Simulation summary

Q: What does r2SCAN give for a Ga atom (bonded to 4 O; to 5 O without the defect; 3.67 Å from the defect) at an O vacancy (charge +2; the missing O was bonded to 3 Ga and 1 Zn; nearest metals Zn at 2.3 Å, Ga at 2.4 Å, Ga at 2.5 Å, Ga at 2.6 Å and Ga at 3.2 Å) in amorphous Ga-Zn-O with Ga:Zn = 5:1 (remark: such values missed their lab check; a learned potential made the glass; includes a lasting rearrangement of the glass)?
A: The quadrupole coupling C_Q of ⁷¹Ga is -16.1 MHz and the field-gradient asymmetry η is 0.66.

Task: estimate the HSE06 on r²SCAN geometries result for a Ga atom (bonded to 4 O at 1.84 to 1.89 Å) (the lower in coupling of 2 such) in amorphous Ga-Zn-O with Ga:Zn = 2:1 (quenched structure 5, no defects) (remark: such values missed their lab check; a learned potential made the glass).
Answer: quadrupole coupling C_Q of ⁷¹Ga -17.0 MHz

Q: What does LAK on r²SCAN geometries give for a Ga atom (bonded to 5 O; 2.91 Å from the defect) at an O vacancy holding one H (charge -1; as H on metal; the missing O was bonded to 2 In and 2 Ga; nearest metals In at 1.6 Å, In at 2.0 Å, Ga at 2.2 Å, Ga at 3.0 Å and Ga at 3.3 Å) in amorphous In-Ga-O with In:Ga = 2:1 (remark: such values missed their lab check; a learned potential made the glass; it may ionize in a larger cell; metals trap two of the electrons, and in HSE06 such forms are almost never as stable as charge +1; includes a lasting rearrangement of the glass)?
A: The quadrupole coupling C_Q of ⁷¹Ga is -19.9 MHz.

Q: What does r2SCAN give for a Ga atom (bonded to 5 O at 1.82 to 2.01 Å) in amorphous oxide with a metal composition of In:Ga:Zn = 1:2:1 (quenched structure 8, no defects) (remark: such values missed their lab check; a learned potential made the glass)?
A: The quadrupole coupling C_Q of ⁷¹Ga is -18.6 MHz and the field-gradient asymmetry η is 0.65.

Q: What does LAK on r²SCAN geometries give for a Ga atom (bonded to 5 O; 3.12 Å from the defect) at interstitial H (charge -1; as H on metal; nearest metals In at 1.9 Å, In at 1.9 Å, In at 2.8 Å, Ga at 3.0 Å and Ga at 3.1 Å) in amorphous In-Ga-Zn oxide (In:Ga:Zn = 2:3:1) (remark: such values missed their lab check; a learned potential made the glass; usually not the lowest form at this charge; includes a lasting rearrangement of the glass)?
A: The quadrupole coupling C_Q of ⁷¹Ga is 11.6 MHz.

Q: What does HSE06 on r²SCAN geometries give for a Ga atom (bonded to 4 O; 3.15 Å from the defect) at interstitial H (charge -1; as a hydroxyl; nearest metals Ga at 2.4 Å, Ga at 2.6 Å, Ga at 2.8 Å, Ga at 2.8 Å and Ga at 2.9 Å) in amorphous Ga2O3 (a-Ga2O3) (remark: such values missed their lab check; a learned potential made the glass; metals trap two of the electrons)?
A: The quadrupole coupling C_Q of ⁷¹Ga is 29.6 MHz.

Task: estimate the HSE06 on r²SCAN geometries result for a Ga atom (bonded to 4 O; 3.76 Å from the defect) at interstitial H (charge -1; as H on metal; nearest metals Ga at 1.7 Å, In at 2.1 Å, Ga at 2.5 Å, Ga at 3.1 Å and Ga at 3.4 Å) in amorphous In-Ga-O with In:Ga = 1:2 (remark: such values missed their lab check; a learned potential made the glass; usually not the lowest form at this charge; the sign means little, as η is near 1).
Answer: quadrupole coupling C_Q of ⁷¹Ga 12.3 MHz

Task: estimate the LAK on r²SCAN geometries result for a Ga atom (bonded to 4 O; 2.64 Å from the defect) at an O vacancy holding two H (charge 0; as two H on metals; the missing O was bonded to 1 In, 1 Ga and 1 Zn; nearest metals Ga at 1.7 Å, Zn at 2.1 Å, In at 2.3 Å, Ga at 3.3 Å and Ga at 3.7 Å) in amorphous oxide with a metal composition of In:Ga:Zn = 1:4:1 (remark: such values missed their lab check; a learned potential made the glass).
Answer: quadrupole coupling C_Q of ⁷¹Ga -13.6 MHz

Q: What does LAK on r²SCAN geometries give for a Ga atom (bonded to 4 O; 3.67 Å from the defect) at an O vacancy (charge 0; the missing O was bonded to 1 Ga and 2 Zn; nearest metals Ga at 1.4 Å, Zn at 1.5 Å, Zn at 1.8 Å, Ga at 3.3 Å and Ga at 3.4 Å) in amorphous Ga-Zn-O with Ga:Zn = 1:1 (remark: such values missed their lab check; a learned potential made the glass)?
A: The quadrupole coupling C_Q of ⁷¹Ga is -12.7 MHz.

Q: What does HSE06 on r²SCAN geometries give for a Ga atom (with a share of the trapped electrons; neighbours O at 1.82, 1.86 and 1.91 Å; nearest metal In at 2.63 Å; 1.71 Å from the defect) at an O vacancy (charge 0; the missing O was bonded to 2 In and 1 Ga; nearest metals In at 1.5 Å, Ga at 1.7 Å, Zn at 2.5 Å, In at 2.7 Å and Ga at 3.0 Å) in a-InGaZnO4 at a low density of 4.75 g/cm³ (remark: such values missed their lab check; a learned potential made the glass; includes a lasting rearrangement of the glass; the sign means little, as η is near 1)?
A: The quadrupole coupling C_Q of ⁷¹Ga is 14.1 MHz and the field-gradient asymmetry η is 0.82.

Q: What does r2SCAN give for a Ga atom (bonded to 4 O at 1.80 to 1.89 Å) in amorphous oxide with a metal composition of In:Ga:Zn = 1:3:2 (quenched structure 6, no defects) (remark: such values missed their lab check; a learned potential made the glass)?
A: The quadrupole coupling C_Q of ⁷¹Ga is -16.9 MHz and the field-gradient asymmetry η is 0.82.

Task: estimate the LAK on r²SCAN geometries result for a Ga atom (bonded to 4 O; 3.57 Å from the defect) (the higher in coupling of 2 such) at an O vacancy (charge 0; the missing O was bonded to 2 In and 1 Zn; nearest metals In at 1.7 Å, In at 1.9 Å, Zn at 2.0 Å, Zn at 2.9 Å and Ga at 3.6 Å) in amorphous oxide with a metal composition of In:Ga:Zn = 2:1:2 (remark: such values missed their lab check; a learned potential made the glass).
Answer: quadrupole coupling C_Q of ⁷¹Ga 20.6 MHz